Calculated properties

H-covered Si(001)-2×1, strained by −1.5% in its plane, neutral N atom on Si's site, 2.29 nm² cell / RPBE//r2SCAN+rVV10 (remark: r2SCAN+rVV10 missed its lab check) / 9th-layer-to-top-layer segregation energy with that site's H lost as gas-phase ½ H2, negative meaning favourable -1.50 eV